DFT results

crystal, symmetry, system, method, remark, result
LaBiO3, "C2/m, no. 12", "element: O, temperature: 1200, vacancies: 2", "PET-MAD corrected by r2SCAN+U, by classical dynamics", -, "log₁₀ D*(O) (value or upper bound, 1200 K, 2% O vacancies, MD with a DFT-corrected MLIP) -5.71 cm²/s; log O-ion conductivity (or upper bound) at 1200 K with 2% O vacancies -0.12 log₁₀ of S/cm; activation energy for O diffusion with 2% O vacancies from MD with a DFT-corrected potential 0.73 eV"
rhombohedral BaCeO3, "R-3c, no. 167", "element: O, temperature: 1200, vacancies: 2", "PET-OMat corrected by r2SCAN+U, by classical dynamics", -, "log₁₀ D*(O) (value or upper bound, 1200 K, 2% O vacancies, MD with a DFT-corrected MLIP) -6.27 cm²/s; log O-ion conductivity (or upper bound) at 1200 K with 2% O vacancies -0.83 log₁₀ of S/cm; activation energy for O diffusion with 2% O vacancies from MD with a DFT-corrected potential 0.42 eV"
LiNbO3-type MgTiO3, R3c, "element: O, temperature: 1200, vacancies: 2", "PET-MAD corrected by r2SCAN+U, by classical dynamics", from simulated cells that differ widely, "log₁₀ D*(O) (value or upper bound, 1200 K, 2% O vacancies, MD with a DFT-corrected MLIP) -7.69 cm²/s; log O-ion conductivity (or upper bound) at 1200 K with 2% O vacancies -2.01 log₁₀ of S/cm; activation energy for O diffusion with 2% O vacancies from MD with a DFT-corrected potential 0.96 eV"
BiGaO3, R-3c, "element: O, temperature: 1200, vacancies: 2", "PET-MAD corrected by r2SCAN, by classical dynamics", -, "log₁₀ D*(O) (value or upper bound, 1200 K, 2% O vacancies, MD with a DFT-corrected MLIP) -6.35 cm²/s; log₁₀ σ_O (ionic, 1200 K, 2% of O sites vacant, MD with DFT-corrected potential, value or upper limit) -0.47 S/cm; activation energy for O diffusion with 2% O vacancies from MD with a DFT-corrected potential 0.73 eV"